DFT results

Q: What does harmonic transition-state theory on RPBE//rev-vdW-DF2 give for the reaction MoN* → Mo* + N* on Mo(110)?
A: The log10 of the forward rate constant in s⁻¹ (200 °C) is 7.9, the log10 of the forward rate constant in s⁻¹ (300 °C) is 8.8, the log10 of the forward rate constant in s⁻¹ (400 °C) is 9.4 and the log10 of the backward rate constant in s⁻¹ (300 °C, per site at unit coverages) is 8.2.

Task: estimate the harmonic transition-state theory on optB88-vdW//rev-vdW-DF2 result for CH<sub>3</sub>C(C)C(C)CH* + O* → CH<sub>2</sub>C(C)C(C)CH* + OH* on Ru(10-11) (remark: the same calculation in rev-vdW-DF2 missed its lab check on barriers; the barrier may be too low, as DFT didn't follow the whole path).
Answer: log10 of the forward rate constant in s⁻¹ (200 °C, per site at unit coverages) 0.1, log10 of the forward rate constant in s⁻¹ (300 °C, per site at unit coverages) 2.3, log10 of the forward rate constant in s⁻¹ (400 °C, per site at unit coverages) 3.8 and log10 of the backward rate constant in s⁻¹ (300 °C, per site at unit coverages) 5.8